Simulation summary

1. bixbyite indium oxide (space group Ia-3, #206), N incorporated on the O sublattice next to Si incorporated on the In sublattice, charge +1, spin 1/2, on the In site with 6 O at a mean 2.19 Å, about C1 symmetry, nucleus: In with 5 O at 2.13 to 2.40 Å and 1 N at 2.14 Å, 2.14 Å from the atom with the most spin: HSE06 (remark: this charge is never the stable one; the isotropic part lacks core polarization) ¹¹⁵In hyperfine A-tensor eigenvalue with the smallest absolute value -199 MHz, intermediate-magnitude principal value of the ¹¹⁵In hyperfine tensor -205 MHz, principal ¹¹⁵In hyperfine coupling constant of largest magnitude -215 MHz
2. IGZO (InGaZnO4) (space group P2/m, #10), Ga-on-Zn antisite next to a vacancy on the Zn sublattice, Ga and Zn ordered in rows, charge 0, spin 1/2, about Cs symmetry, nucleus: In with 6 O at 2.14 to 2.22 Å, 3.98 Å from the atom with the most spin: HSE06 (remark: this charge is never the stable one; the isotropic part lacks core polarization) ¹¹⁵In hyperfine A-tensor eigenvalue with the smallest absolute value -13.1 MHz, intermediate-magnitude principal value of the ¹¹⁵In hyperfine tensor -13.6 MHz, principal ¹¹⁵In hyperfine coupling constant of largest magnitude -14.1 MHz